PBEsol on HSE06 geometries gives a Zn$_\text{Al}$-V$_\text{O}$ pair in corundum (aluminium oxide) (charge 0, spin 1/2, about C1 symmetry, nucleus: Al with 5 O at 1.83 to 1.95 Å, 3.09 Å from the atom with the most spin) a quadrupole coupling constant C$_Q$(²⁷Al) of 6.87 MHz and a N↑ − N↓ in the atom's Voronoi cell of 0.183 electrons.
DD-PBE0 on HSE06 geometries gives Ir on Al's site in wurtzite AlN (P63mc) (charge -1, spin 3/2, about C3v symmetry, nucleus: Al with 4 N at 1.88 to 1.90 Å, 5.3 Å from the atom with the most spin, mean of 6 alike) a quadrupole coupling constant C$_Q$(²⁷Al) of 1.83 MHz and a N↑ − N↓ in the atom's Voronoi cell of 0.001 electrons.